First-principles data

TaRh in Pmma
functional: SOGGA
ΔHf: -0.47 eV atom⁻¹

B6P3AsSb2 in P3m1
functional: PBEsol
ΔHf: 0.04 eV atom⁻¹

Fe5Sn in P4/mmm
functional: r2SCAN
ΔHf: 0.12 eV atom⁻¹

HfSiC2 in P63mc
functional: PBEsol
ΔHf: -0.06 eV atom⁻¹